DFT results

Compound & System & Method & Remark & ΔE$_{rem}$ (minimum over sites found, any ligands supplied by the surface) [eV] \\
\hline
H-saturated Si(111) (one H bonded to each top Si atom) after 2.6 HCl per nm² have been adsorbed & removal of one surface atom as SiCl2(g), periodic surface cell, 1.15 nm² in area & RPBE//r2SCAN+rVV10 & not checked against measurements; a rebuilt layer, which a real surface needn't reach; an upper bound & 1.06 \\